Computed values

formula  system  theory  remark  result
hydroxylated monoclinic HfO2(-111), with 2.3 terminal OH and 2.3 bridging OH per nm²  surface Hf atom (bonded to 6 O, and to C of the adsorbate; 1.6 Å below the adsorbate-free surface's top heavy atom) beside the adsorbed product of the step O-H* + AlMe3 → O-AlMe2* + CH4, coverage 0.76 per nm²  r²SCAN ΔSCF on r²SCAN+rVV10 geometries  its lab check passed, but had no case like this; the product may have lower forms; less sure for a transition metal in a compound  Hf 4f7/2 core-level shift with respect to the substrate line 0.23 eV; initial-state component of the Hf 4f7/2 binding energy shift with respect to the substrate line 0.18 eV; ΔBE_final(Hf 4f7/2) vs. substrate peak 0.05 eV
hydroxylated (101) face of α-cristobalite SiO2 with 4.9 OH nm⁻² present as single silanols  band of the symmetric Hf-C stretch of CH bonded to two C and Hf (mixed with the skeletal bend at Hf bonded to five C and three O; one mode per cell) at the reacting site after the step O-Hf(C5H5)(NMe2)(OH)* + H2O → O-Hf(C5H5)(OH)2* + HNMe2 (earlier: HfCp(NMe2)3 binds at O-H and loses NMe2 as HNMe2, then H2O replaces the grafted group's NMe2 with OH, releasing HNMe2), 1.6 nm² surface cell  PBEsol  such values missed their lab check in r2SCAN+rVV10; the product may have lower forms; less sure, as it couples to atoms that were held  harmonic wavenumber 298 cm⁻¹
amorphous InGaZnO4 surface with 6.9 OH groups per nm²  band of the Ga-O stretch of OH bonded to Ga (one mode per cell) at the reacting site before the step O-H* + Si2Cl6 → O-Si(SiCl3)Cl2* + HCl (SiCl3 = trichlorosilyl), 1.2 nm² surface cell  PBEsol  one small patch, and a learned potential made the glass  ⟨d⟩ of the stretching bonds 1.785 Å
4H-silicon carbide  substitutional platinum impurity at the silicon site, 4H, charge state -1, S = 3/2, hexagonal Si site, approximately C_3v symmetry  DD-PBE0 on HSE06 geometries  -  total carbon spin population 1.53 electrons; total platinum spin population 1.02 electrons; total silicon spin population 0.45 electrons
AlAs:C (F-43m, [C] = 1.4×10²¹ cm⁻³, 6.25% of the Al sublattice)  regularly spaced neutral dopants, constrained to the pristine r2SCAN cell, no SO coupling  HSE06 on r²SCAN geometries  not checked against measurements; a negative gap means that bands overlap  calculated energy gap between the highest occupied and lowest unoccupied bands of the doped cell on the k-point mesh -0.001 eV
the reactant complex of the gas-phase addition Mo((CH3)3CN)2(N(CH3)2)2 + BH3 → MoH(BH2NC(CH3)3)((CH3)3CN)(N(CH3)2)2  singlet  ωB97M-V//ωB97X-D3(BJ)  not checked against measurements  H − H(separated reactants) at 298 K -163.8 kJ/mol
acetic acid adsorbed on GaN(0001), with three Cl for every four top Ga atoms  coverage 0.95 × 10¹⁴ cm⁻², molecular state  r²SCAN+rVV10  the slab has an unscreened polarization field; a bond of the surface opens  min. d(O–Ga), adsorbate O to surface Ga 1.88 Å; shortest O-H···Cl hydrogen bond length, from adsorbate H to acceptor Cl 1.96 Å; largest C-O bond length change, adsorbed minus free molecule -0.070 Å; largest O-H bond length change, adsorbed minus free molecule 0.031 Å; largest change in d(C–C) from the free to the adsorbed molecule -0.013 Å
HBr(ads) → Br(ads) + H(ads) on Mo(321) with 7.2 Br atoms per nm² preadsorbed  supercell area of 1.11 nm²  r²SCAN+rVV10//rev-vdW-DF2  not checked against measurements  energy of reaction with all species adsorbed separately -2.23 eV
interstitial O near the interface of amorphous ZrO2 on amorphous Al2O3  2.7 Å into the amorphous Al2O3 from interface 1, bonded to 1 Al + 1 O at charge +2, bonded to 2 Al + 1 Zr at charge -2  HSE06  one site in one model; not converged with the cell's size; its depth differs with its charge; this method missed its lab check; includes rebonding  1D configuration coordinate offset ΔQ, charge states 0/-1 16.7 amu^½ Å
w-aluminum nitride  defect pair of a substitutional gallium impurity at the aluminum site and a substitutional lithium impurity at the aluminum site, charge -1, spin 1/2, about Cs symmetry, nucleus: Li with 4 N at 1.95 to 2.36 Å, part of the defect, 2.36 Å from the atom with the most spin  r²SCAN on HSE06 geometries  -  a_iso(⁷Li) -6.24 MHz; axial component b of the ⁷Li hyperfine tensor (A∥ = A_iso + 2b) 2.27 MHz; CQ(⁷Li) -0.40 MHz; atomic spin population (Voronoi partitioning) 0.016 electrons
clean (101) face of TiO2 in the anatase structure  Al atom (bonded to 3 C, and to O of the surface) of intact adsorbed AlMe3, θ = 0.86 nm⁻²  HSE06 ΔSCF on r²SCAN+rVV10 geometries  not checked against measurements  Al 2p3/2 chemical shift referenced to Al bonded to 3 C in trimethylaluminum (TMA) vapor -1.55 eV